At the r2SCAN meta-GGA level, monoclinic Al3Cu7Y2 [P2/m, #10] shows a mean Bader basin volume (Y) of 15.4 Å³, a mean Bader basin volume (Cu) of 17.0 Å³ and a mean Bader basin volume (Al) of 11.6 Å³.